Simulation summary

We ran DFT (PBEsol) on the open step along [11-2] on the (111) surface of Co (Fm-3m) (unreconstructed, one layer high, from the vicinal (132) surface with terraces 4.9 Å wide) (remark: the same calculation in r2SCAN+rVV10 missed its lab check) and found that its formation energy per step-edge period is 951 meV and its step energy per unit length is 224.2 meV/Å.